First-principles data

r²SCAN run on an O vacancy with added H near the interface of amorphous Al2O3 on amorphous InGaZnO4, 0.4 Å into the amorphous Al2O3 from interface 2 (remark: one site in one model; includes a wider rearrangement of the stack; an unsure charge correction; a lower structure may be missing; the passivant doesn't stay bonded at the defect; not checked against measurements) finished: binding energy (positive if bound) relative to a free H atom (charge +2 before and after) = 1.81 eV, binding energy (positive if bound) relative to a free H atom (Fermi level at the VBM of amorphous InGaZnO4) = 5.09 eV, binding energy (positive if bound) relative to a free H atom (Fermi level at mid-gap of amorphous InGaZnO4) = 4.33 eV, binding energy (positive if bound) relative to a free H atom (Fermi level at the CBM of amorphous InGaZnO4) = 3.58 eV
r²SCAN run on substitutional Sn on an Ga site with added H near the amorphous Al₂O₃/amorphous InGa₃Zn₂O₈ interface, 6.3 Å into the amorphous InGa3Zn2O8 from interface 1 (remark: one site in one model; not checked against measurements) finished: binding energy (positive if bound) relative to a free H atom (charge +1 before and after) = 1.15 eV
HSE run on Si-site P complexed with H in the vicinity of the Si(001)–SiO₂ interface, 3.7 Å into the Si from interface 1 (remark: one site in one model; not checked against measurements) finished: binding energy (positive if bound) relative to a free H atom (Fermi level at the VBM of Si) = 1.21 eV, binding energy (positive if bound) relative to a free H atom (Fermi level at mid-gap of Si) = 1.36 eV, binding energy (positive if bound) relative to a free H atom (Fermi level at the CBM of Si) = 1.93 eV
HSE run on Si dangling bond (backed by two Si and one Ge) with added H near the interface of SiO2 on Si0.75Ge0.25(110) strained to Si, 0.9 Å into the Si0.75Ge0.25 from interface 2 (remark: one site in one model; a lower structure may be missing; this method missed its lab check) finished: binding energy (positive if bound) relative to a free H atom (charge 0 before and after) = 3.31 eV, binding energy (positive if bound) relative to a free H atom (Fermi level at the VBM of Si0.75Ge0.25) = 3.31 eV, binding energy (positive if bound) relative to a free H atom (Fermi level at mid-gap of Si0.75Ge0.25) = 3.31 eV, binding energy (positive if bound) relative to a free H atom (Fermi level at the CBM of Si0.75Ge0.25) = 3.31 eV
HISS run on a Ga dangling bond (backed by three N) with added H near the interface of SiO2 on the polar faces of GaN, 0.7 Å into the GaN from interface 1, the Ga face, (0001), of GaN against SiO2 (remark: one site in one model; a lower structure may be missing; not checked against measurements) finished: binding energy (positive if bound) relative to a free H atom (charge 0 before and after) = 3.46 eV, binding energy (positive if bound) relative to a free H atom (Fermi level at mid-gap of GaN) = 2.01 eV, binding energy (positive if bound) relative to a free H atom (Fermi level at the CBM of GaN) = 3.46 eV
HISS run on Al-for-In substitution with H introduced near the bixbyite In₂O₃(001)/amorphous Al₂O₃ heterointerface, 1.1 Å into the bixbyite In2O3 from interface 1 (remark: one site in one model; not checked against measurements) finished: binding energy (positive if bound) relative to a free H atom (charge +1 before and after) = 5.62 eV, binding energy (positive if bound) relative to a free H atom (Fermi level at the VBM of bixbyite In2O3) = 4.45 eV, binding energy (positive if bound) relative to a free H atom (Fermi level at mid-gap of bixbyite In2O3) = 5.11 eV, binding energy (positive if bound) relative to a free H atom (Fermi level at the CBM of bixbyite In2O3) = 3.34 eV
HISS run on substitutional Al on an In site with added H near the amorphous Al₂O₃/amorphous In₃GaZn₂O₈ interface, 0.1 Å into the amorphous Al2O3 from interface 1 (remark: one site in one model; its depth differs with its charge; not checked against measurements) finished: binding energy (positive if bound) relative to a free H atom (charge +2 before and after) = 4.05 eV, binding energy (positive if bound) relative to a free H atom (Fermi level at the VBM of amorphous In3GaZn2O8) = 5.68 eV
r²SCAN run on defect complex of an oxygen vacancy and an added hydrogen atom near the a-SiO₂/a-InGaZnO₄ heterointerface, 6.4 Å into the amorphous InGaZnO4 from interface 1 (remark: one site in one model; not checked against measurements) finished: binding energy (positive if bound) relative to a free H atom (charge +1 before and after) = 3.34 eV
HSE run on defect complex of an oxygen vacancy and an added hydrogen atom near the a-HfO₂/a-In₃GaZn₂O₈ heterointerface, 0.8 Å into the amorphous HfO2 from interface 1 (remark: one site in one model; the defect moves or rebonds away from this site; a lower structure may be missing; the passivant doesn't stay bonded at the defect; not checked against measurements) finished: binding energy (positive if bound) relative to a free H atom (Fermi level at the VBM of amorphous In3GaZn2O8) = 4.48 eV, binding energy (positive if bound) relative to a free H atom (Fermi level at mid-gap of amorphous In3GaZn2O8) = 3.35 eV, binding energy (positive if bound) relative to a free H atom (Fermi level at the CBM of amorphous In3GaZn2O8) = 2.22 eV
HISS run on substitutional Sn on an Zn site with added H near the amorphous Al₂O₃/amorphous InGaZn₄O₇ interface, 6.8 Å into the amorphous InGaZn4O7 from interface 1 (remark: one site in one model; not checked against measurements) finished: binding energy (positive if bound) relative to a free H atom (charge +2 before and after) = 1.71 eV, binding energy (positive if bound) relative to a free H atom (Fermi level at the VBM of amorphous InGaZn4O7) = 5.28 eV, binding energy (positive if bound) relative to a free H atom (Fermi level at mid-gap of amorphous InGaZn4O7) = 3.58 eV, binding energy (positive if bound) relative to a free H atom (Fermi level at the CBM of amorphous InGaZn4O7) = 2.87 eV
HSE run on Si dangling bond (backed by two Si and one O) with added H near the interface of HfO2/SiO2 on Si(001) (model 2), 0.6 Å into the Si from interface 1, the upper (001) face of Si against SiO2 (remark: one site in one model; a lower structure may be missing; this method missed its lab check) finished: binding energy (positive if bound) relative to a free H atom (charge 0 before and after) = 3.64 eV, binding energy (positive if bound) relative to a free H atom (Fermi level at the VBM of Si) = 3.40 eV, binding energy (positive if bound) relative to a free H atom (Fermi level at mid-gap of Si) = 3.64 eV, binding energy (positive if bound) relative to a free H atom (Fermi level at the CBM of Si) = 3.61 eV
HSE run on an O vacancy with added H near the interface of amorphous HfO2 on amorphous InGa3Zn2O8, 2.5 Å into the amorphous InGa3Zn2O8 from interface 1 (remark: one site in one model; the passivant doesn't stay bonded at the defect; includes a wider rearrangement of the stack; not checked against measurements) finished: binding energy (positive if bound) relative to a free H atom (Fermi level at the CBM of amorphous InGa3Zn2O8) = 2.96 eV
HSE run on defect complex of an oxygen vacancy and an added hydrogen atom near the a-HfO₂/a-InGaZn₄O₇ heterointerface, 1.8 Å into the amorphous HfO2 from interface 1 (remark: one site in one model; the defect moves or rebonds away from this site; a lower structure may be missing; includes a wider rearrangement of the stack; not checked against measurements) finished: binding energy (positive if bound) relative to a free H atom (charge +2 before and after) = -0.23 eV
HSE run on silicon dangling bond (three carbon neighbors) with added hydrogen near the interface between SiO₂ and the polar faces of 4H-SiC (model 2), 0.8 Å into the 4H-SiC from interface 1, the Si face, (0001), of 4H-SiC against SiO2 (remark: one site in one model; a lower structure may be missing; this method missed its lab check) finished: binding energy (positive if bound) relative to a free H atom (charge 0 before and after) = 3.74 eV, binding energy (positive if bound) relative to a free H atom (Fermi level at the VBM of 4H-SiC) = 1.97 eV, binding energy (positive if bound) relative to a free H atom (Fermi level at mid-gap of 4H-SiC) = 3.54 eV, binding energy (positive if bound) relative to a free H atom (Fermi level at the CBM of 4H-SiC) = 3.54 eV
HISS run on an In vacancy with added H near the interface of amorphous HfO2 on amorphous In2O3, 3.0 Å into the amorphous In2O3 from interface 1 (remark: one site in one model; includes a wider rearrangement of the stack; not checked against measurements) finished: binding energy (positive if bound) relative to a free H atom (charge +1 before and after) = 4.05 eV, binding energy (positive if bound) relative to a free H atom (charge 0 before and after) = 4.95 eV, binding energy (positive if bound) relative to a free H atom (charge -1 before and after) = 5.44 eV, binding energy (positive if bound) relative to a free H atom (charge -2 before and after) = 6.94 eV, binding energy (positive if bound) relative to a free H atom (Fermi level at the VBM of amorphous In2O3) = 6.58 eV, binding energy (positive if bound) relative to a free H atom (Fermi level at mid-gap of amorphous In2O3) = 4.70 eV
r²SCAN run on substitutional W on an Ga site with added H near the amorphous HfO₂/amorphous InGaZnO₄ interface, 2.8 Å into the amorphous InGaZnO4 from interface 1 (remark: one site in one model; includes a wider rearrangement of the stack; an unsure charge correction; not checked against measurements) finished: binding energy (positive if bound) relative to a free H atom (Fermi level at the VBM of amorphous InGaZnO4) = 5.35 eV, binding energy (positive if bound) relative to a free H atom (Fermi level at mid-gap of amorphous InGaZnO4) = 4.59 eV, binding energy (positive if bound) relative to a free H atom (Fermi level at the CBM of amorphous InGaZnO4) = 3.84 eV
HISS run on Si dangling bond (backed by three N) with added H near the interface of SiO2 on Si3N4 (model 2), 2.3 Å into the amorphous Si3N4 from interface 1 (remark: one site in one model; a lower structure may be missing; not checked against measurements) finished: binding energy (positive if bound) relative to a free H atom (charge 0 before and after) = 4.13 eV, binding energy (positive if bound) relative to a free H atom (Fermi level at the VBM of amorphous Si3N4) = 2.31 eV, binding energy (positive if bound) relative to a free H atom (Fermi level at mid-gap of amorphous Si3N4) = 4.13 eV, binding energy (positive if bound) relative to a free H atom (Fermi level at the CBM of amorphous Si3N4) = 2.19 eV
r²SCAN run on an As dangling bond (backed by one Al, one Ga and one In) with added H near the interface of Al2O3 on As-terminated In0.5Ga0.5As(001), 1.1 Å into the In0.5Ga0.5As from interface 1, the upper As-terminated (001) face of In0.5Ga0.5As against Al2O3 (remark: one site in one model; a lower structure may be missing; not checked against measurements) finished: binding energy (positive if bound) relative to a free H atom (charge 0 before and after) = 2.83 eV, binding energy (positive if bound) relative to a free H atom (Fermi level at the VBM of In0.5Ga0.5As) = 2.55 eV, binding energy (positive if bound) relative to a free H atom (Fermi level at mid-gap of In0.5Ga0.5As) = 2.65 eV, binding energy (positive if bound) relative to a free H atom (Fermi level at the CBM of In0.5Ga0.5As) = 2.74 eV
HSE run on Ga dangling bond (backed by two As and one O) with added H near the interface of Al2O3 on Ga-terminated GaAs(001), 0.5 Å into the GaAs from interface 2, the lower cation-terminated (001) face of GaAs against Al2O3 (remark: one site in one model; a lower structure may be missing; not checked against measurements) finished: binding energy (positive if bound) relative to a free H atom (charge 0 before and after) = 3.22 eV, binding energy (positive if bound) relative to a free H atom (Fermi level at the VBM of GaAs) = 2.36 eV, binding energy (positive if bound) relative to a free H atom (Fermi level at mid-gap of GaAs) = 2.98 eV, binding energy (positive if bound) relative to a free H atom (Fermi level at the CBM of GaAs) = 3.02 eV